Calculated properties

Q: What does r2SCAN give for an O atom (bonded to 1 Ga and 2 Zn; 2.93 Å from the defect) at interstitial H (charge -1; as H on metal; nearest metals Zn at 1.7 Å, Zn at 1.7 Å, In at 2.6 Å, Ga at 3.3 Å and Zn at 3.3 Å) in amorphous InGaZnO4 (remark: such values missed their lab check; a learned potential made the glass; usually not the lowest form at this charge)?
A: The ¹⁷O C_Q is 4.75 MHz and the quadrupolar asymmetry parameter ηQ is 0.28.